DFT results

The point defect Y_W in triclinic CuWO4 (1 in 4) was studied in r2SCAN (remark: not the ground state), where its largest local spin magnetic moment μ_spin equals 0.998 μB.